According to PBEsol, monoclinic ZrHfCN (C2/m, monoclinic) (1/1 superlattice) has an average distance from N to its 6 nearest neighbors of 2.300 angstrom and an average distance from C to its 6 nearest neighbors of 2.286 angstrom.